Simulation summary

| formula | system | theory | result |
|---|---|---|---|
| second transition state in the aqueous cleavage of the Si-N bond of Si(NH2)3-NHSi(OH)3 (a cluster model of silicon nitride) by HF with H3O⁺ | 3 further explicit waters, etchant at 1 mol/L, its parts already together, associative path; at this point: Si-O forms | ωB97M-V/SMD//B3LYP-D4 | Si-N Wiberg bond order (bond to the leaving group) 0.69; intrinsic atomic orbital charge on the central Si 1.79 e; intrinsic atomic orbital charge on the leaving N -1.21 e; Si-O Wiberg bond order (forming bond) 0.14 |
| intermediate 2 of the aqueous Si(NH2)3-NH2 + H2PO4⁻ reaction (silicon nitride cluster model, Si–N cleavage) | 3 further explicit waters, etchant at 1 mol/L, associative path; at this point: adduct | ωB97M-V/SMD//B3LYP-D4 | Si-N Wiberg bond order (bond to the leaving group) 0.37; intrinsic atomic orbital charge on the central Si 1.72 e; intrinsic atomic orbital charge on the leaving N -0.77 e; Si-O Wiberg bond order (new bond) 0.53 |
| first transition state for cleavage of the Si-N bond in the silicon nitride cluster model Si(NH2)3-N(SiH3)2 by aqueous HF2⁻ | 3 further explicit waters, etchant at 1 mol/L, associative path; at this point: Si-F forms | ωB97M-V/SMD//B3LYP-D4 | Si-N Wiberg bond order (bond to the leaving group) 0.76; intrinsic atomic orbital charge on the central Si 1.73 e; intrinsic atomic orbital charge on the leaving N -1.32 e; Si-F Wiberg bond order (forming bond) 0.14 |
| fourth transition state in the aqueous cleavage of the Si-N bond of Si(NHSiH3)2F-NHSiH3 (a cluster model of silicon nitride) by water (helped by NH4⁺) | 3 further explicit waters, etchant at 1 mol/L, associative path; at this point: Si-N breaks | ωB97M-V/SMD//B3LYP-D4 | Si-N Wiberg bond order (bond to the leaving group) 0.16; intrinsic atomic orbital charge on the central Si 1.84 e; intrinsic atomic orbital charge on the leaving N -0.99 e |